Simulation summary

Within HSE06, Fe6PtPdIr2 intermetallic (P4mm) (remark: not the ground state; doubtful: it relaxed to a cell whose proportions differ from the given one's by over 8%) is found to have a volume per atom of 13.7 Å³/atom.